First-principles data

Within r2SCAN + transition-state theory with r2SCAN vibrations, TiSi (Pnma) (stoichiometric crystal) (remark: this method missed its lab check on diffusion in compounds; leaves out a mechanism that could be faster; a lower path may exist) is found to have a D0,c(formula unit), net transport, not tracer of 20 cm²/s.